DFT results

C6Cl4S4 [P2_1/c], +2.4% uniaxial strain along [001]
functional: vdW-DF-cx
electron effective mass m*: 1.63 mₑ

V2Se3SH2 [Cm]
functional: r²SCAN+D3(BJ)
remark: doubtful
electron effective mass m*: 0.89 mₑ

Ba3Be3As2PH3 [R3], +2.4% biaxial strain in the (10-10) plane, other dimensions held
functional: DFT (PBEsol)
remark: doubtful
electron effective mass m*: 1.15 mₑ

Cs2La2TeSe3 [P3m1]
functional: DFT (PBEsol)
electron effective mass m*: 0.56 mₑ

In3Ga2P5 [I-4m2]
functional: r2SCAN meta-GGA
electron effective mass m*: 0.10 mₑ

SnBrI [Pnma], +1.5% biaxial strain in the (001) plane
functional: DFT-LDA
electron effective mass m*: 0.40 mₑ

Cu2ZnTiS2Se2 [Fmm2]
functional: DFT (PBEsol)
electron effective mass m*: 1.11 mₑ

ZrSi2GeO8 [Cm]
functional: DFT (PBEsol)
electron effective mass m*: 0.54 mₑ

NaClF [I4/mmm], +1.6% biaxial strain in the (110) plane, other dimensions held
functional: r2SCAN meta-GGA
electron effective mass m*: 1.14 mₑ

PbZnSSe [Cm]
functional: DFT (PBEsol)
electron effective mass m*: 0.22 mₑ

Cs2SiH6 [Fm-3m], -2% uniaxial strain along [001]
functional: DFT (PBEsol)
electron effective mass m*: 0.42 mₑ

Sn2BiNbO6 [R3]
functional: rev-vdW-DF2
electron effective mass m*: 1.21 mₑ